DFT results

Compound & Case & Method & Remark & Result \\
\hline
amorphous InGaZnO4 (cooled at 3 K/ps) & O atom (bonded to 3 Ga and 1 Zn; 3.09 Å from the defect) at interstitial H (charge +1; as a hydroxyl; nearest metals Ga at 2.3 Å, Zn at 2.4 Å, Zn at 2.5 Å, Ga at 2.6 Å and Zn at 3.2 Å) & HSE06 on r²SCAN geometries & such values missed their lab check; a learned potential made the glass & quadrupole coupling C_Q of ¹⁷O -3.20 MHz \\
amorphous SiO$_2$ with a surface OH concentration of 4.1 × 10¹⁴ cm⁻² & etch step (*O)2SiF2 + HCOOH(g) → (*O)SiF2(OCHO) + *OH (HCOOH breaking the Si-O back bond; once the site has reacted with 1 HF), cleavage of the 1.61 Å bond of the Si initially coordinated by F at 1.57 and 1.58 Å and O at 1.60 and 1.61 Å, cell area 1.45 nm² & HSE06-D3(BJ)//r²SCAN+rVV10 with a CCSD(T) cluster correction & not checked against measurements; one patch of a glass that a learned potential made; one site of one small amorphous model; the surface is metastable, as it has a lower form & adsorption energy before reaction (negative if bound) -0.67 eV; reaction energy (from the separated reactants to the product) 0.16 eV \\